C15 NbCr2 (110) [Fd-3m, cubic], top layer NbCr, then Cr | r²SCAN | work function 4.3 eV
HoMgIn (0001) [P-62m, hexagonal], top layer Ho3In, then Mg3In2 | r²SCAN | work function 3.6 eV
Nb9WO25 (10-1) [C2, monoclinic], top layer O, then Nb, O (out of NbO), half a plane of O, Nb (out of NbO), O, O and O | r²SCAN+U | work function 3.7 eV
ordered CdSnSb0.5As1.5 (100) [C2, monoclinic], top layer SbAs, then CdSn | r²SCAN+rVV10 | work function 5.1 eV
Mn5Ga2B2 [Cmce], (001) surface, ending in half a plane of MnGa2 over B | r²SCAN | work function 4.2 eV
Ba4SrGa5Sn [P-6m2], (10-10) surface, ending in Ga over Ba2Sn | r²SCAN | work function 2.7 eV
Ca3YTi4O12 [Pm], (100) surface, ending in 2 O over O, CaYTi2, O, 2 O, 2 O and O | r²SCAN | work function 2.8 eV
Mg3HfRh4 (100) [P4/mmm, tetragonal], top layer MgHfRh2, then Mg2Rh2 | r²SCAN | work function 4.3 eV
CaMo6S8 [R-3], (10-11) surface, ending in S over MoS | r²SCAN | work function 5.4 eV
ScRhGa2 (021) [Cmcm, orthorhombic], top layer Sc, then Ga | r²SCAN | work function 3.8 eV
UCoGa (0001) [P-62m, hexagonal], top layer Co2Ga3, then U3Co | r²SCAN | work function 4.7 eV
LaAgAs2 (100) [Pbcm, orthorhombic], top layer LaAs, then Ag | r²SCAN | work function 3.6 eV